Simulation summary

With DFT-PBE, we obtain for the (100) ordered In0.4Ga0.6As surface (space group C2) (13.8 Å thin film) (remark: doubtful: it includes the strain energy of another functional's geometry) a surface energy of 0.7 J/m2.
Calculations on the (11-20) PtCu2 surface (space group P-3m1) (5.4 Å thin film) with DFT-PBEsol (remark: doubtful: it includes the strain energy of another functional's geometry) yield a surface energy of 2.2 J/m2.
With revPBE, we obtain for the (111) cuprite dicopper oxide surface (9.8 Å thin film) (remark: doubtful: it includes the strain energy of another functional's geometry) a surface energy of 0.5 J/m2.
With PET-MAD-S 1.6 (machine-learned potential), we obtain for the (11-20) tungsten phosphide surface (space group P-6m2) (8.0 Å thin film) a surface energy of 2.4 J/m2.